{"formula": "AgHg2InSe4", "sg": "I-42m", "xc": "HISS", "electron effective mass [m0]": 0.07}
{"formula": "GaAlS2", "sg": "Pnma", "xc": "PBEsol", "electron effective mass [m0]": 0.44}